First-principles data

DFT (r2SCAN) run on a-InGaZnO4 model prepared by cooling at 3 K/ps, In atom (bonded to 6 O; 3.39 Å from the defect) at interstitial H (charge -1; as a hydroxyl; nearest metals In at 2.5 Å, Zn at 2.6 Å, In at 2.6 Å, Ga at 2.8 Å and Zn at 2.8 Å) (remark: not checked against measurements; a learned potential made the glass; it may ionize in a larger cell; metals trap two of the electrons, and in HSE06 such forms are almost never as stable as charge +1; without the cell's charged background, about 0.2 eV higher per unit of positive charge; with the core hole its sign may differ) finished: initial-state In 1s binding-energy shift (relative to its element's mean in the defect-free film) = 0.02 eV, initial-state In 1s binding-energy shift (relative to the same atom without the defect) = -0.36 eV